DFT results

When triclinic Mg2GaAl3O8 (space group P1) is calculated with HSE06@PBE, the calculated width of the largest electronic gap close to EF is 5.230 eV and the calculated highest occupied to lowest unoccupied eigenvalue gap is 5.230 eV.
When a (010) slab of orthorhombic ordered Ta0.5Nb0.5B (space group Amm2) (4.9 Å film) is calculated with PET-OMAD-S (machine-learned potential), the surface energy γ is 3.88 J/m^2.
When a (001) slab of epsilon-dititanium nitride (4.6 Å film) is calculated with DFT-PBE, the N(E) within ~0.2 eV of EF is 1.078 states/eV per atom.
We ran DFT (r2SCAN) on rock-salt InSe (space group Fm-3m) and found that its N(E) within ~0.4 eV of EF is 0.448 states/eV per atom.